Task: estimate the transition-state theory on r2SCAN+rVV10 result for the reaction Hf(NMe2)4 → Hf(NMe2)3* + NMe2* (Hf(NMe2)4 = tetrakis(dimethylamido)hafnium) at a full inhibitor layer of methoxytrimethylsilane (bound by SiMe3(OMe) → SiC4H11O* + ½ H2; 2.7 per nm²) on bare tungsten(110) (surface cell area 1.48 nm², p = 10 Pa) (remark: not checked against measurements; the inhibitors move aside, over an unknown barrier; the product can fall back, so it assumes a further step that takes 1 s; with estimated vibrations).
Answer: log10(r_net / s⁻¹) per site at 150 °C, competing reactions neglected -24.0, log10(r_net / s⁻¹) per site at 250 °C, competing reactions neglected -21.0 and log10(r_net / s⁻¹) per site at 350 °C, competing reactions neglected -20.4

Task: estimate the transition-state theory on r2SCAN+rVV10 result for the reaction Ru(CO)3(tmm·H)* + H2 → RuH(CO)3* + tmm·H2 on β-Si3N4(0001) with 6.0 OH and 6.0 NH per nm², carrying the product of O-H* + Ru(tmm)(CO)3 → O-Ru(CO)3(tmm·H)* (surface cell area 1.50 nm², p = 10 Pa) (remark: not checked against measurements; the slab has a lower form; with estimated vibrations).
Answer: log10(r_net / s⁻¹) per site at 150 °C, competing reactions neglected -10.8, log10(r_net / s⁻¹) per site at 250 °C, competing reactions neglected -8.2, log10(r_net / s⁻¹) per site at 350 °C, competing reactions neglected -6.4 and log10(r_net / s⁻¹) per site at 450 °C, competing reactions neglected -5.1

Q: What does transition-state theory on rev-vdW-DF2//r2SCAN+rVV10 give for the reaction [C5H9O2]* + MoCl5 → Cl* + [C5H9O2]MoCl4 at a full inhibitor layer of pivalic acid (bound by tBuCOOH + OH* → C5H9O2* + H2O; 2.8 per nm²), less one molecule per cell, on amorphous SiO2 with 4.1 OH per nm² (1.45 nm² cell, gas at 10 Pa) (remark: not checked against measurements; a higher saddle may lie on the way; an unconfirmed saddle; one patch of a glass that a learned potential made; the slab has a lower form; with estimated vibrations)?
A: The log10(r_net / s⁻¹) per site at 250 °C, competing reactions neglected is -14.7, the log10(r_net / s⁻¹) per site at 400 °C, competing reactions neglected is -11.5 and the log10(r_net / s⁻¹) per site at 550 °C, competing reactions neglected is -9.5.

Task: estimate the transition-state theory on optB88-vdW//r2SCAN+rVV10 result for the reaction MoO2Cl2 → MoO2Cl* + Cl* at a full inhibitor layer of 2,2,6,6-tetramethyl-3,5-heptanedione (enol) (bound by Hthd → C11H19O2* + ½ H2; 1.3 per nm²) on bare Mo(110) (1.54 nm² cell, gas at 10 Pa) (remark: not checked against measurements; an upper limit; with estimated vibrations).
Answer: log10(r_net / s⁻¹) per site at 250 °C, competing reactions neglected 4.2, log10(r_net / s⁻¹) per site at 400 °C, competing reactions neglected 4.2 and log10(r_net / s⁻¹) per site at 550 °C, competing reactions neglected 4.1

Task: estimate the transition-state theory on r2SCAN+rVV10 result for the reaction FC6H4NH2 → C6H5FN* + H* (by N-H scission) on bare ruthenium(0001) (surface cell area 1.01 nm², p = 10 Pa) (remark: this method missed its lab check on sticking probabilities; assumes that the H is carried off; with estimated vibrations).
Answer: log10(r_net / s⁻¹) per site at 150 °C, competing reactions neglected 3.6, log10(r_net / s⁻¹) per site at 250 °C, competing reactions neglected 4.3, log10(r_net / s⁻¹) per site at 350 °C, competing reactions neglected 4.3 and log10(r_net / s⁻¹) per site at 450 °C, competing reactions neglected 4.3

Q: What does transition-state theory on HSE06-D3(BJ)//r2SCAN+rVV10 give for the reaction Mo(MeCp)(CO)2(NO) → Mo(MeCp)(CO)(NO)* + CO (Mo(MeCp)(CO)2(NO) = dicarbonyl(methylcyclopentadienyl)(nitrosyl)molybdenum) at a full inhibitor layer of bis(dimethylamino)dimethylsilane (bound by SiMe2(NMe2)2 + H* → SiC4H12N* + C2H7N; 1.8 per nm²) on amorphous Al2O3 with 7.2 OH/nm² (surface cell area 1.11 nm², p = 10 Pa) (remark: not checked against measurements; an unconfirmed saddle; one patch of a glass that a learned potential made; the slab has a lower form; with estimated vibrations)?
A: The log10(r_net / s⁻¹) per site at 150 °C, competing reactions neglected is -20.4, the log10(r_net / s⁻¹) per site at 250 °C, competing reactions neglected is -17.0 and the log10(r_net / s⁻¹) per site at 350 °C, competing reactions neglected is -14.7.

Q: What does transition-state theory on r2SCAN+rVV10 give for the reaction Ru(tmm)(CO)3 → Ru(tmm)(CO)2* + CO* (Ru(tmm)(CO)3 = tricarbonyl(trimethylenemethane)ruthenium) at a full inhibitor layer of methanesulfonic acid (bound by MeSO3H → CH3SO3* + ½ H2; 5.4 per nm²), less one molecule per cell, on bare copper(111) (surface cell area 1.48 nm², p = 10 Pa) (remark: not checked against measurements; from a constrained structure, not a true saddle; the inhibitors move aside, over an unknown barrier; the product can fall back, so it assumes a further step that takes 1 s; the reference layer relaxed to a lower form; with estimated vibrations)?
A: The log10(r_net / s⁻¹) per site at 150 °C, competing reactions neglected is -16.6, the log10(r_net / s⁻¹) per site at 250 °C, competing reactions neglected is -15.8 and the log10(r_net / s⁻¹) per site at 350 °C, competing reactions neglected is -15.3.

Task: estimate the transition-state theory on optB88-vdW//r2SCAN+rVV10 result for the reaction O-H* + Ru(C6H6)(chd) → O-Ru(C6H6)(chd·H)* (Ru(C6H6)(chd) = (benzene)(1,3-cyclohexadiene)ruthenium) on amorphous WO3 with 4.1 OH per nm² (a model of tungsten's native oxide) (1.46 nm² cell, gas at 10 Pa) (remark: r2SCAN+rVV10 missed its lab check on sticking probabilities; a lower path may exist; one patch of a glass that a learned potential made; the product can fall back, so it assumes a further step that takes 1 s; the saddle may be that of another motion).
Answer: log10(r_net / s⁻¹) per site at 150 °C, competing reactions neglected -1.2, log10(r_net / s⁻¹) per site at 250 °C, competing reactions neglected -3.9, log10(r_net / s⁻¹) per site at 350 °C, competing reactions neglected -5.8 and log10(r_net / s⁻¹) per site at 450 °C, competing reactions neglected -7.1

Q: What does transition-state theory on HSE06-D3(BJ)//r2SCAN+rVV10 give for the reaction [C4H9S]* + Hf(NMe2)4 → NMe2* + [C4H9S]Hf(NMe2)3 (Hf(NMe2)4 = tetrakis(dimethylamido)hafnium) at a full inhibitor layer of butanethiol (bound by BuSH + OH* → C4H9S* + H2O; 3.1 per nm²), less one molecule per cell, on amorphous Ta2O5 with 4.7 OH/nm² (surface cell area 1.27 nm², p = 10 Pa) (remark: not checked against measurements; no saddle was found; one patch of a glass that a learned potential made; the products lie above the transition state; the slab has a lower form; with estimated vibrations)?
A: The log10(r_net / s⁻¹) per site at 150 °C, competing reactions neglected is 4.1, the log10(r_net / s⁻¹) per site at 250 °C, competing reactions neglected is 4.1 and the log10(r_net / s⁻¹) per site at 350 °C, competing reactions neglected is 3.6.

Task: estimate the transition-state theory on optB88-vdW//r2SCAN+rVV10 result for the reaction SiMe3(NMe2) → SiC5H15N(H)* (in which the surface's O-H bond parts, with what it took from the surface in brackets; SiMe3(NMe2) = (dimethylamino)trimethylsilane) on GaN(0001), with OH on three in four of the top Ga atoms and H2O on the rest (1.05 nm² cell, gas at 10 Pa) (remark: r2SCAN+rVV10 missed its lab check on sticking probabilities; no saddle was found; the polar slab has an unscreened field; the product can fall back, so it assumes a further step that takes 1 s; the slab has a lower form).
Answer: log10(r_net / s⁻¹) per site at 150 °C, competing reactions neglected -4.0, log10(r_net / s⁻¹) per site at 250 °C, competing reactions neglected -6.0, log10(r_net / s⁻¹) per site at 350 °C, competing reactions neglected -7.3 and log10(r_net / s⁻¹) per site at 450 °C, competing reactions neglected -8.3

Q: What does transition-state theory on rev-vdW-DF2//r2SCAN+rVV10 give for the reaction [C2H5O]* + HfCl4 → Cl* + [C2H5O]HfCl3 at a full inhibitor layer of ethanol (bound by EtOH → C2H5O* + ½ H2; 6.7 per nm²), less one molecule per cell, on bare TiN(100) (1.78 nm² cell, gas at 10 Pa) (remark: not checked against measurements; from a constrained structure, not a true saddle; in the adsorbed product the ligand only bridges to the surface; the constraint may raise the top; the products lie above the transition state; with estimated vibrations)?
A: The log10(r_net / s⁻¹) per site at 150 °C, competing reactions neglected is -1.9, the log10(r_net / s⁻¹) per site at 250 °C, competing reactions neglected is -1.6 and the log10(r_net / s⁻¹) per site at 350 °C, competing reactions neglected is -1.3.

Q: What does transition-state theory on HSE06-D3(BJ)//r2SCAN+rVV10 give for the reaction O-H* + Hf(NMe2)4 → O-Hf(NMe2)3* + HNMe2 (Hf(NMe2)4 = tetrakis(dimethylamido)hafnium) at a full inhibitor layer of (dimethylamino)trimethylsilane (bound by SiMe3(NMe2) + H* → SiC3H9* + C2H7N; 2.5 per nm²) on amorphous HfO2 with 6.7 OH/nm² (surface cell area 1.19 nm², p = 10 Pa) (remark: not checked against measurements; a surface atom is drawn up, over an unknown barrier; one patch of a glass that a learned potential made; the top may be a constrained point on the way into the layer; with estimated vibrations)?
A: The log10(r_net / s⁻¹) per site at 150 °C, competing reactions neglected is -13.8, the log10(r_net / s⁻¹) per site at 250 °C, competing reactions neglected is -12.2 and the log10(r_net / s⁻¹) per site at 350 °C, competing reactions neglected is -11.1.

Task: estimate the transition-state theory on optB88-vdW//r2SCAN+rVV10 result for the reaction O-H* + Ru(tmm)(CO)3 → O-Ru(CO)3(tmm·H)* (Ru(tmm)(CO)3 = tricarbonyl(trimethylenemethane)ruthenium) at a full inhibitor layer of ethanol (bound by EtOH + OH* → C2H5O* + H2O; 4.1 per nm²), less one molecule per cell, on amorphous TiO2 with 4.1 OH/nm² (surface cell area 1.46 nm², p = 10 Pa) (remark: not checked against measurements; one patch of a glass that a learned potential made; the product can fall back, so it assumes a further step that takes 1 s; with estimated vibrations).
Answer: log10(r_net / s⁻¹) per site at 150 °C, competing reactions neglected -7.9, log10(r_net / s⁻¹) per site at 250 °C, competing reactions neglected -8.9 and log10(r_net / s⁻¹) per site at 350 °C, competing reactions neglected -9.7

Task: estimate the transition-state theory on ωB97M-V//r2SCAN+rVV10 result for the reaction C3H9OSi* + H* → C3H10OSi at a full inhibitor layer of (dimethylamino)trimethylsilane (bound by SiMe3(NMe2) + H* → SiC3H9* + C2H7N; 3.4 per nm²) on amorphous InGaZnO4 with 6.9 OH/nm² (1.16 nm² of surface per supercell) (remark: r2SCAN+rVV10 missed its lab check on layers' densities and losses; one patch of a glass that a learned potential made; the loss may only thin the layer; the saddle may be that of another motion; the slab has a lower form).
Answer: log10(r_net / s⁻¹) per site at 150 °C, competing reactions neglected -15.5, log10(r_net / s⁻¹) per site at 250 °C, competing reactions neglected -9.0, log10(r_net / s⁻¹) per site at 350 °C, competing reactions neglected -4.6 and log10(r_net / s⁻¹) per site at 450 °C, competing reactions neglected -1.4

Q: What does transition-state theory on optB88-vdW//r2SCAN+rVV10 give for the reaction C4H12NOSi* + H2O → C4H13NOSi + OH* at a full inhibitor layer of bis(dimethylamino)dimethylsilane (bound by SiMe2(NMe2)2 + H* → SiC4H12N* + C2H7N; 1.4 per nm²) on Cu2O(100) surface bearing 5.6 bridging OH groups per nm², representing the native oxide of copper (surface cell area 1.43 nm², p = 10 Pa) (remark: r2SCAN+rVV10 missed its lab check on layers' densities and losses; the saddle may be that of another motion)?
A: The log10(r_net / s⁻¹) per site at 150 °C, competing reactions neglected is -9.0, the log10(r_net / s⁻¹) per site at 250 °C, competing reactions neglected is -7.0, the log10(r_net / s⁻¹) per site at 350 °C, competing reactions neglected is -5.5 and the log10(r_net / s⁻¹) per site at 450 °C, competing reactions neglected is -4.5.

Task: estimate the transition-state theory on optB88-vdW//r2SCAN+rVV10 result for the reaction Si-H* + SiH3Me → Si-SiH2Me* + H2 (SiH3Me = methylsilane) on Si(100)-(2×1):H with one H per dimer atom (surface cell area 1.18 nm², p = 10 Pa) (remark: r2SCAN+rVV10 missed its lab check on sticking probabilities; with estimated vibrations).
Answer: log10(r_net / s⁻¹) per site at 150 °C, competing reactions neglected -22.3, log10(r_net / s⁻¹) per site at 250 °C, competing reactions neglected -17.8, log10(r_net / s⁻¹) per site at 350 °C, competing reactions neglected -14.6 and log10(r_net / s⁻¹) per site at 450 °C, competing reactions neglected -12.4